Calculated properties

According to rev-vdW-DF2, CH3C(C)C(C)CH* → CH3CC* + CHCC* on Ru(10-11) (remark: this method missed its lab check) has an activation barrier from the adsorbed reactant of 0.82 eV.
According to DD-r2SCAN + one-dimensional multiphonon theory with HSE06 coupling, the Rh_Ga defect in InGaZnO4 (P2/m, No. 10) (ordered cations, spin moment of 0 μB in the +2 charge state and 1 μB in the +1 charge state) (remark: a lower electronic state was found; such values missed their lab check badly, and real capture can be far faster) has a direct multiphonon capture cross-section at 300 K (hole capture at charge +1) of 1.6e-18 cm².